Calculated properties

Task: estimate the transition-state theory on rev-vdW-DF2//r2SCAN+rVV10 (no better than guessing on published processes) result for the initial uptake of HfCl4 after the inhibitor butanethiol (100 Pa; a layer with a one-molecule gap in each cell wherever it stays) on wurtzite CoO(0001) with 5.7 bridging OH per nm² (a model of cobalt's native oxide) versus amorphous SiO2 with 4.1 OH per nm² (precursor at 10 Pa) (remark: this method missed its lab check on sticking probabilities; first steps on ideal surfaces, not a film's selectivity; one patch of a glass that a learned potential made; the slab has a lower form; this approach missed its lab check on selectivity; this method nearly closes the oxide's gap; uptake on oxidised Co is rough).
Answer: base-10 logarithm of the oxidized-Co-to-SiO₂ uptake rate ratio at 150 °C -10.5, base-10 logarithm of the oxidized-Co-to-SiO₂ uptake rate ratio at 250 °C -9.0 and base-10 logarithm of the oxidized-Co-to-SiO₂ uptake rate ratio at 350 °C -7.6